Simulation summary

* Pd-Pt-Sn compound PdPtSn4 in #123: DFT (r2SCAN) ρλ along the c-axis 13.39 10⁻¹⁶ Ω m²
* SiBr4 (tetrabromosilane) in #121, under 4 GPa: GW (G0W0 from PBEsol) computed E_g 6.07 eV
* Cd2TiSe2S2 in #42: WC computed minimum direct band gap 1.530 eV
* TlNbO3 (thallium niobate) in #99: hybrid DFT (HSE06) lattice constant a 3.805 Å, lattice constant c 5.724 Å, mass per unit volume 6.920 g/cc, mean nearest-neighbor separation 2.067 Å
* BeZn3S4 in P-43m: DFT (PBEsol) electron effective mass m* 0.23 mₑ
* ordered Cd0.75Hg0.25Te in #160, under 2 GPa: DFT (r2SCAN) computed minimum direct band gap 0.648 eV; vs measured: Cd0.75Hg0.25Te (alloy, F-43m): optical gap = 1.15 eV (film, electrodeposited as x = 0.72, annealed at 300 C with Hg loss, optical absorption)
* CsAuSe3 (cesium gold selenide) in #15, shear strain of +1.2% between the [001] and [010] directions: DFT (r2SCAN) strain energy per atom 0.059 meV/atom, shear component of the stress tensor 0.045 GPa
* Ca-Mg-Cu-Ag compound Ca6Mg2Cu3Ag in #107: DFT (r2SCAN) D(E) averaged from about 0.4 eV below to about 0.4 eV above E_F 0.694 states/eV per atom, max. Γ phonon freq. (computed cell) 208.3 cm^-1, enthalpy of mixing ΔH_mix from the P4/mmm end members Ca3MgAg2 and Ca3MgCu2 4.015 meV/atom